H-elimination step cyclo[CH$_{2}$CH$_{2}$CH$_{2}$CHCH]* → cyclo[CH$_{2}$CH$_{2}$CHCHCH]* + H* on an Ru(0001) slab
functional: harmonic transition-state theory on rev-vdW-DF2
remark: this method missed its lab check on barriers
log10 k$_{f}$(200 °C) in s⁻¹: 11.8
log10 k$_{f}$(300 °C) in s⁻¹: 12.0
log10 k$_{f}$(400 °C) in s⁻¹: 12.2
log10 of the reverse rate coefficient in s⁻¹ per surface site at 300 °C, for unit coverages of the reacting species: 7.6
log10 of the reaction probability per gas-surface collision at 300 °C: 0.0

CH$_{2}$NH$_{2}$* dissociation to CH$_{2}$* + NH$_{2}$* on Si-terminated WSi$_{2}$(112) (tetragonal phase)
functional: harmonic transition-state theory on rev-vdW-DF2
remark: this method missed its lab check on barriers
log10 k$_{f}$(200 °C) in s⁻¹: 3.3
log10 k$_{f}$(300 °C) in s⁻¹: 5.0
log10 k$_{f}$(400 °C) in s⁻¹: 6.2

the reaction CCC* → C2* + C* on Al-terminated Al3Ti(110)
functional: harmonic transition-state theory on RPBE//rev-vdW-DF2
remark: the surface itself rearranges; the barrier may be too low, as DFT didn't follow the whole path
log10 k$_{f}$(200 °C) in s⁻¹: -13.8
log10 k$_{f}$(300 °C) in s⁻¹: -9.1
log10 k$_{f}$(400 °C) in s⁻¹: -5.8
log10 of the reverse rate coefficient in s⁻¹ per surface site at 300 °C, for unit coverages of the reacting species: 4.7

the reaction MoO2(CH3)I* → MoO2I* + CH3* on Mo(110)
functional: harmonic transition-state theory on rev-vdW-DF2
remark: this method missed its lab check on barriers; the barrier may be too low, as DFT didn't follow the whole path
log10 k$_{f}$(200 °C) in s⁻¹: 10.1
log10 k$_{f}$(300 °C) in s⁻¹: 10.6
log10 k$_{f}$(400 °C) in s⁻¹: 11.0

elementary step W(C$_{2}$H$_{5}$)F$_{2}$* + * → W(C$_{2}$H$_{5}$)F* + F* on W(110)
functional: harmonic transition-state theory on optB88-vdW//rev-vdW-DF2
remark: the same calculation in rev-vdW-DF2 missed its lab check on barriers
log10 k$_{f}$(200 °C) in s⁻¹: 10.2
log10 k$_{f}$(300 °C) in s⁻¹: 10.8
log10 k$_{f}$(400 °C) in s⁻¹: 11.2
log10 of the reverse rate coefficient in s⁻¹ per surface site at 300 °C, for unit coverages of the reacting species: 9.3

CNH$_{2}$* → NH$_{2}$* + C* on Al-terminated γ-TiAl(110)
functional: harmonic transition-state theory on r2SCAN+rVV10//rev-vdW-DF2
remark: the same calculation in rev-vdW-DF2 missed its lab check on barriers; the slab's lower magnetic state isn't used
log10 k$_{f}$(200 °C) in s⁻¹: 6.1
log10 k$_{f}$(300 °C) in s⁻¹: 7.4
log10 k$_{f}$(400 °C) in s⁻¹: 8.3
log10 of the reverse rate coefficient in s⁻¹ per surface site at 300 °C, for unit coverages of the reacting species: 0.0

reaction Ir(EtCp)(chd)* → Ir(cyclo[CH2CHCHCHCHCH])(EtCp)* + H* on Ir(111) precovered with 7.4 O per nm², 1.61 nm² cell, chd: 1,3-cyclohexadiene
functional: harmonic transition-state theory on rev-vdW-DF2
remark: this method missed its lab check on clean surfaces' barriers; includes a transfer of charge that depends on the cell, and is probably overstated; an adsorbed state may be short-lived; may be too fast, as any rise to the separated fragments isn't counted
log10 k$_{f}$(200 °C) in s⁻¹: 8.4
log10 k$_{f}$(300 °C) in s⁻¹: 9.1
log10 k$_{f}$(400 °C) in s⁻¹: 9.6

CH$_{2}$NH(a) → CH$_{2}$(a) + NH(a) at the Si-terminated NbSi$_{2}$(10$\bar{1}$2) surface
functional: harmonic transition-state theory on r2SCAN+rVV10//rev-vdW-DF2
remark: the same calculation in rev-vdW-DF2 missed its lab check on barriers; the surface itself rearranges
log10 k$_{f}$(200 °C) in s⁻¹: 3.4
log10 k$_{f}$(300 °C) in s⁻¹: 5.2
log10 k$_{f}$(400 °C) in s⁻¹: 6.4
log10 of the reverse rate coefficient in s⁻¹ per surface site at 300 °C, for unit coverages of the reacting species: -6.0
log10 of the reaction probability per gas-surface collision at 300 °C: 0.0

reaction Si2H6* → 2 SiH3* on Si-terminated CoSi2(111) precovered with 16.1 Si per nm², supercell area of 1.12 nm²
functional: harmonic transition-state theory on optB88-vdW//rev-vdW-DF2
remark: the same calculation in rev-vdW-DF2 missed its lab check on clean surfaces' barriers
log10 k$_{f}$(200 °C) in s⁻¹: 0.4
log10 k$_{f}$(300 °C) in s⁻¹: 2.4
log10 k$_{f}$(400 °C) in s⁻¹: 3.8
log10 of the reverse rate coefficient in s⁻¹ per surface site at 300 °C, for unit coverages of the reacting species: -8.0
log10 of the reaction probability per gas-surface collision at 300 °C: -9.3

reaction Al(N(CH3)2)3Cl* → Al(N(CH3)2)2Cl* + N(CH3)2* on Al-terminated θ-CuAl2(001)
functional: harmonic transition-state theory on rev-vdW-DF2
remark: this method missed its lab check on barriers
log10 k$_{f}$(200 °C) in s⁻¹: 7.1
log10 k$_{f}$(300 °C) in s⁻¹: 8.1
log10 k$_{f}$(400 °C) in s⁻¹: 8.8
log10 of the reverse rate coefficient in s⁻¹ per surface site at 300 °C, for unit coverages of the reacting species: 5.9

dissociation of adsorbed SiO into adsorbed O and Si on Rh(211)
functional: harmonic transition-state theory on RPBE//rev-vdW-DF2
log10 k$_{f}$(200 °C) in s⁻¹: -1.7
log10 k$_{f}$(300 °C) in s⁻¹: 0.9
log10 k$_{f}$(400 °C) in s⁻¹: 2.7
log10 of the reverse rate coefficient in s⁻¹ per surface site at 300 °C, for unit coverages of the reacting species: 2.9
log10 of the reaction probability per gas-surface collision at 300 °C: 0.0

the reaction Al(acac)(CH3)2* → Al(CH3)2* + acac* on Al/Rh-terminated RhAl(110), acac: acetylacetonate
functional: harmonic transition-state theory on rev-vdW-DF2
remark: this method missed its lab check on barriers; only an estimate, as no saddle converged
log10 k$_{f}$(200 °C) in s⁻¹: 2.8
log10 k$_{f}$(300 °C) in s⁻¹: 5.0
log10 k$_{f}$(400 °C) in s⁻¹: 6.6
log10 of the reverse rate coefficient in s⁻¹ per surface site at 300 °C, for unit coverages of the reacting species: 9.6
log10 of the reaction probability per gas-surface collision at 300 °C: -2.8

adsorbed-state conversion of Ti(NH)F into Ti(HF)N on (100)-oriented TiN with nitrogen/titanium surface termination
functional: harmonic transition-state theory on rev-vdW-DF2
remark: this method missed its lab check on barriers; probably too high; no saddle, and the path may rise further; a reactant or product has no intact minimum
log10 k$_{f}$(200 °C) in s⁻¹: -15.1
log10 k$_{f}$(300 °C) in s⁻¹: -10.0
log10 k$_{f}$(400 °C) in s⁻¹: -6.3

dissociation of adsorbed OH into adsorbed H and O on Co(0001)
functional: harmonic transition-state theory on RPBE//rev-vdW-DF2
log10 k$_{f}$(200 °C) in s⁻¹: 3.9
log10 k$_{f}$(300 °C) in s⁻¹: 5.5
log10 k$_{f}$(400 °C) in s⁻¹: 6.6
log10 of the reverse rate coefficient in s⁻¹ per surface site at 300 °C, for unit coverages of the reacting species: 2.9

Me-amd* + SiI* formation from SiIN(C(CH$_{3}$)(NCH$_{3}$))(CH$_{3}$)* on (111)-oriented, Ni/Si-terminated NiSi, Me-amd: N,N'-dimethylacetamidinate
functional: harmonic transition-state theory on optB88-vdW//rev-vdW-DF2
remark: the same calculation in rev-vdW-DF2 missed its lab check on barriers; the surface itself rearranges; a lower path, on which other bonds change too, may exist
log10 k$_{f}$(200 °C) in s⁻¹: 7.1
log10 k$_{f}$(300 °C) in s⁻¹: 8.0
log10 k$_{f}$(400 °C) in s⁻¹: 8.6
log10 of the reverse rate coefficient in s⁻¹ per surface site at 300 °C, for unit coverages of the reacting species: 1.2

the reaction AlClI* → AlCl* + I* on Al/Co-terminated CoAl(110)
functional: harmonic transition-state theory on r2SCAN+rVV10//rev-vdW-DF2
remark: the same calculation in rev-vdW-DF2 missed its lab check on barriers; a bond is so stretched that an adsorbate may be little more than its pieces; the slab's lower magnetic state isn't used
log10 k$_{f}$(200 °C) in s⁻¹: 10.5
log10 k$_{f}$(300 °C) in s⁻¹: 10.9
log10 k$_{f}$(400 °C) in s⁻¹: 11.1